Calculated properties

a (111) superlattice of perovskite CaTiO3 and CaHfO3, 2 and 2 cation planes in turn, stress-free, space group Pc by r2SCAN+rVV10 (remark: not checked against measurements) → maximum atomic displacement of O relative to its ideal position 0.66 Å
16-formula-unit rock-salt MgO supercell with 1 Ti_Mg and 2 Li_Mg, most stable ordering identified (I4/mmm), optimized at zero stress by r2SCAN+rVV10 (remark: not checked against measurements) → maximum atomic displacement of O relative to its ideal position 0.14 Å
BaZrO$_{3}$ perovskite with 2 Y on Ba sites and 1 barium vacancy per 8 f.u., minimum-energy arrangement among those tried, cell and ions relaxed to zero stress, Pmm2 by r2SCAN+rVV10 (remark: not checked against measurements) → maximum atomic displacement of O relative to its ideal position 0.66 Å
perovskite BaZrO3 with 6 Sn for Zr in 8 formula units, one quasi-random cell, stress-free, space group P4/mmm by r2SCAN+rVV10 (remark: not checked against measurements) → maximum atomic displacement of O relative to its ideal position 0.02 Å
SrTiO$_{3}$–CaTiO$_{3}$ perovskite superlattice with (110) orientation, P$\bar{1}$ symmetry, alternating blocks of 2 and 2 cation planes, mechanically free by r2SCAN+rVV10 (remark: not checked against measurements) → maximum atomic displacement of O relative to its ideal position 0.45 Å